Calculations on [SbCl$_{2}$(OH)$_{2}$]⁻ in aqueous solution (SS-4 geometry, singlet spin state) with ωB97M-V/SMD//B3LYP-D4 with no outer waters yield a Sb partial atomic charge (IAO) of 1.43 e, a mean IAO partial charge on the Cl ligands of -0.66 e, a mean IAO charge of the hydroxo ligands of -0.56 e and a charge of the most positive hydrogen atom in the intrinsic atomic orbital basis of 0.386 e.